Calculated properties

Within DFT (PBEsol), In2GaAlAs4 (I-4, #82) is found to have an average volume per atom of 25.3 Å3/atom.
Within DFT (PBEsol), cubic Mn3Ga (Fm-3m, #225) (AFM stacking of FM (110) layers) is found to have a magnetic moment per atom of 0.00 Bohr magnetons per atom. Experiment gives Mn3Ga (cubic D0_3, Fm-3m) a saturation moment per atom of 0.133 μB (film, 300 K, on V-buffered MgO, possible atomic disorder).
Within DFT (PBEsol), a two-dimensional structure of SnSb2Te4 is found to have an average in-plane Young's modulus of the sheet of 77.97 N/m.
A two-dimensional structure of Fe2PCl (uniaxial strain of -1% parallel to the shortest primitive vector) was studied in DFT (PBEsol) (remark: doubtful: the cells may differ in a second way, such as a distortion that only some of them made, so their differences needn't come from the stated change), where its magnetic moment per atom equals 1.09 Bohr magnetons per atom.
Within MACE-MPA-0 (machine-learned potential), Ca2CuBiO4 (P4/mmm, #123) is found to have a c11 of 269.4 GPa, a c12 of 107.8 GPa, a c13 of 15.19 GPa, a c33 of 103.7 GPa and a c44 of -12.49 GPa.
B2NSb (Cm, #8) was studied in DFT (r2SCAN), where its average volume per atom equals 12.7 Å3/atom.
CSi11 (P3m1, #156) was studied in DFT (r2SCAN), where its average volume per atom equals 18.6 Å3/atom.
TiSnS2Se2 (P3m1) (on the lattice of HfSnS2Se2) was studied in r2SCAN+D3(BJ) (remark: doubtful), where its electron effective mass m* equals 0.38 mₑ.